{"compound": "S in place of C at the interface of Mo(110) on 4H-SiC(0001)", "system": "0.61×10¹⁴ per cm²", "method": "r²SCAN", "remark": "an idealized interface; this method failed its lab check on Si and Ge", "change in the conduction-band Schottky barrier with dopant segregation (doped − undoped) [eV]": -0.10}
{"compound": "gallium replacing silicon at the interface between ScSi(010) and Si(001)", "system": "incorporated dose: 1.69x10^14 at/cm2", "method": "HSE", "remark": "the Fermi level reaches a band edge; a lone dopant may differ; an idealized interface; the same calculation in r2SCAN failed its lab check", "change in the conduction-band Schottky barrier with dopant segregation (doped − undoped) [eV]": 0.08}